Calculated properties

crystal	space group	case	method	density of states within about 0.2 eV of the Fermi energy [states/eV per atom]
HfRuNiSi2	I-4m2	(100) surface, 5.7 Å film	PBEsol	0.772
Ti3Ru2Pt	P4/mmm	(101) facet, thickness t = 5.9 Å	PBEsol	0.957
La2PdGa10	I4/mmm	(101) facet, thickness t = 4.3 Å	r2SCAN	0.391
Au3GaSn	P2_1/m	-	r2SCAN	0.328